Crystal & Symmetry & Case & Method & Remark & E$_{f}$ [eV] \\
\hline
tetragonal Ba$_{2}$CdSe$_{2}$F$_{2}$ & P$\bar{4}$m2 & neutral interstitial barium (Ba$_{\mathrm{i}}$), 28-atom supercell, elemental reference states & vdW-DF & doubtful: it includes the strain energy of another functional's geometry & 0.9 \\
tetragonal NaTaN$_{2}$ & I$\bar{4}$2d & neutral interstitial tantalum (Ta$_{\mathrm{i}}$), 32-atom supercell, elemental reference states & DFT-HSE06 & doubtful: it includes the strain energy of another functional's geometry & 4.1 \\
rhombohedral SrBi$_{2}$SnO$_{6}$ & R3 & neutral bismuth vacancy (V$_{\mathrm{Bi}}$) (site 1 of 2), 30-atom supercell, elemental reference states & MACE-MPA-0+D3(BJ) (machine-learned potential) & - & 4.2 \\
rhombohedral NaBiHf$_{2}$O$_{6}$ & R3 & neutral antisite sodium on the hafnium sublattice (Na$_{\mathrm{Hf}}$) (site 2 of 2), 40-atom supercell, elemental reference states & SevenNet-l3i5 (machine-learned potential) & - & 9.8 \\
monoclinic Ag$_{2}$CuAl & P2/m & neutral interstitial carbon atom (C$_{\mathrm{i}}$), 32-atom supercell, elemental reference states & DFT-HSE06 & doubtful: it includes the strain energy of another functional's geometry & 2.8 \\
tetragonal CaBi & P4/mmm & neutral bismuth vacancy (V$_{\mathrm{Bi}}$), Bi-rich environment, 32 atoms per supercell & DFT-HSE06 & doubtful: it includes the strain energy of another functional's geometry & 0.8 \\
hexagonal CaCu$_{2}$Ge & P6$_{3}$/mmc & neutral interstitial boron atom (B$_{\mathrm{i}}$), 32-atom supercell, elemental reference states & DFT-PBEsol & - & 1.5 \\
orthorhombic V$_{11}$Mo & Immm & neutral vanadium vacancy (Vac$_{\mathrm{V}}$) (site 4 of 5), Mo-rich environment, 24 atoms per supercell & DFT-HSE06 & doubtful: it includes the strain energy of another functional's geometry & 3.0 \\
trigonal Nb$_{3}$Mo$_{3}$Al$_{2}$C$_{4}$ & P3m1 & neutral molybdenum vacancy (V$_{\mathrm{Mo}}$) (site 1 of 3), 48-atom supercell, elemental reference states & SevenNet-0 (machine-learned potential) & - & 1.7 \\
trigonal Nb$_{6}$Mn$_{3}$O$_{11}$ & P$\bar{3}$m1 & neutral niobium vacancy (V$_{\mathrm{Nb}}$), 40-atom supercell, elemental reference states & DFT-r2SCAN & not the ground state & 3.4 \\
monoclinic Ti$_{6}$N$_{5}$ & C2/m & neutral interstitial nitrogen (N$_{\mathrm{i}}$), N-rich environment, 33 atoms per supercell & PET-OMat-S (machine-learned potential) & - & -2.5 \\
hexagonal TaMoC$_{2}$ & P$\bar{6}$ & neutral tantalum vacancy (V$_{\mathrm{Ta}}$) (site 2 of 3), 36-atom supercell, elemental reference states & optB88-vdW & doubtful: it includes the strain energy of another functional's geometry & 7.0 \\
tetragonal Zn$_{2}$SnSiN$_{4}$ & I$\bar{4}$ & neutral antisite tin on the zinc sublattice (Sn$_{\mathrm{Zn}}$) (site 1 of 2), 40-atom supercell, elemental reference states & DFT-PBEsol & - & 3.2 \\
monoclinic AgHS & C2/m & neutral interstitial hydrogen (H$_{\mathrm{i}}$), 24-atom supercell, elemental reference states & DFT-r2SCAN & - & 1.8 \\
monoclinic Hf$_{3}$ZrO$_{8}$ & C2/m & neutral oxygen vacancy (V$_{\mathrm{O}}$) (site 3 of 3), 36-atom supercell, elemental reference states & DFT-HSE06 & doubtful: two programs disagree under PBEsol & 7.0 \\
tetragonal BaZnGa$_{2}$Al & I$\bar{4}$m2 & neutral interstitial argon atom (Ar$_{\mathrm{i}}$), 25-atom supercell, elemental reference states & DFT-PBEsol & - & 4.8 \\
rhombohedral InGa$_{2}$P$_{3}$ & R3 & neutral antisite phosphorus on the gallium sublattice (P$_{\mathrm{Ga}}$) (site 1 of 2), 24-atom supercell, elemental reference states & DFT (LDA) & doubtful: it includes the strain energy of another functional's geometry & 2.3 \\
tetragonal CoPdNi$_{5}$ & I4mm & neutral antisite palladium on the nickel sublattice (Pd$_{\mathrm{Ni}}$) (site 5 of 5), 35-atom supercell, elemental reference states & MACE-MPA-0 (machine-learned potential) & - & 0.1 \\
CsNa2CuO2 & I4/mmm & neutral Na vacancy, 30-atom cell, from the pure elements & r²SCAN+D4 & - & 2.1 \\
orthorhombic AgTlS & Pnma & neutral interstitial copper atom (Cu$_{\mathrm{i}}$), 24-atom supercell, elemental reference states & DFT (LDA) & doubtful: it includes the strain energy of another functional's geometry & 0.6 \\
Ga3AlP2Sb2 & C2 & neutral Sb vacancy, 32-atom cell, from the pure elements & DFT (LDA) & doubtful: it includes the strain energy of another functional's geometry & 3.1 \\
tetragonal Ag$_{4}$CuIn & P4/mmm & neutral silver vacancy (V$_{\mathrm{Ag}}$) (12-fold site), 24-atom supercell, elemental reference states & r²SCAN+D3(BJ) & - & 0.6 \\
trigonal TiSn$_{3}$S$_{6}$Se$_{2}$ & P3m1 & neutral interstitial lithium atom (Li$_{\mathrm{i}}$), 36-atom supercell, elemental reference states & HSE06+D3(BJ) & doubtful: it includes the strain energy of another functional's geometry & -2.1 \\
tetragonal Nb$_{6}$WZn & I4/mmm & neutral antisite tungsten on the zinc sublattice (W$_{\mathrm{Zn}}$), 32-atom supercell, elemental reference states & DFT-PBEsol & - & -0.7 \\